First-principles data

DFT (r2SCAN) run on tetragonal Ni6GaSi (space group P4/mmm, tetragonal) finished: volume = 11 Å³ per atom
r2SCAN+rVV10 run on orthorhombic KAl2(PO4)2F·4H2O (space group Pba2, orthorhombic) finished: energy of formation = -2.1 eV per atom